DFT results

In experiments on GaAs (F-43m) at ambient pressure, the band gap is 1.42 eV (300 K). zinc blende GaAs (at 2 GPa) was studied in LDA, where its theoretical smallest direct gap equals 0.645 eV.